Task: estimate the r2SCAN result for CaCu4O8Sr3 (Pmmm).
Answer: m_h* along b 0.32 m0 and hole effective mass along [001] 0.33 m0

Q: What does r2SCAN+rVV10 give for Cl3Cs2Na (Cmcm)?
A: The hole effective mass along [001] is 0.99 m0 and the hole mass along the a-axis is 11 m0.

Q: What does r2SCAN give for RbCrUO6(NO3) (P21/c)?
A: The m_h* along b is 6.5 m0, the hole effective mass at 2° from the c axis is 6.8 m0 and the valence-band hole effective mass at an angle of 2° to the reciprocal axis a* is 34 m0.

Q: What does r2SCAN+rVV10 give for Cl4Cs2InTl (P2/m)?
A: The m_h* along b is 2.2 m0, the hole effective mass at 8° from the c axis is 3.2 m0 and the valence-band hole effective mass at an angle of 8° to the reciprocal axis a* is 3.9 m0.

Task: estimate the r2SCAN result for BiCs3O8P2 (P-3m1).
Answer: hole eff. mass (ab plane) 2.9 m0 and hole effective mass along [001] 3.6 m0

Task: estimate the r2SCAN+rVV10 result for Al(NH3)2I3 (C2/m).
Answer: m_h* normal to the bc plane 1.0 m0, m_h* along b 1.6 m0 and hole effective mass along [001] 38 m0

Q: What does r2SCAN give for Ga2Li2NiPdTi2 (P-4m2)?
A: The hole eff. mass (ab plane) is 1.2 m0 and the hole effective mass along [001] is 1.6 m0.

Task: estimate the r2SCAN+rVV10 result for C2H9N5O7 (P-1).
Answer: m_h* at 35° from [111] 1.7 m0, m_h* at 24° from [1−1−1] 2.1 m0 and m_h* at 21° from [01−1] 27 m0

Q: What does r2SCAN+rVV10 give for AsBa2CdP (Cmc2_1)?
A: The hole mass along the a-axis is 0.27 m0, the m_h* along b is 0.71 m0 and the hole effective mass along [001] is 1.3 m0.

Q: What does r2SCAN+rVV10 give for Hg2SBrCl (C2/m)?
A: The m_h* along b is 0.68 m0, the valence-band hole effective mass at an angle of 3° to the reciprocal axis c* is 2.0 m0 and the hole effective mass at 3° from the a axis is 3.1 m0.

Task: estimate the r2SCAN+U result for O14P4SnV2 (P1).
Answer: m_h* at 2° from [1−1−1] 3.8 m0, hole effective mass at 19° from the a axis 11 m0 and m_h* at 4° from [1−11] 30 m0

Task: estimate the r2SCAN result for ilmenite-type MgSnO3 (R-3).
Answer: hole eff. mass (ab plane) 2.5 m0 and hole effective mass along [001] 3.3 m0

Q: What does r2SCAN+rVV10 give for C16H16BrNO (P2_1)?
A: The hole mass along the a-axis is 1.6 m0 and the m_h* along b is 26 m0.

Task: estimate the r2SCAN+rVV10 result for BaBi2O4 (R-3m).
Answer: hole eff. mass (ab plane) 0.97 m0

Q: What does r2SCAN give for CaCs2O12P4 (I-4)?
A: The hole eff. mass (ab plane) is 32 m0 and the hole effective mass along [001] is 18 m0.

Task: estimate the r2SCAN result for Li4Np3Se8Y (R-3m).
Answer: hole eff. mass (ab plane) 1.0 m0 and hole effective mass along [001] 14 m0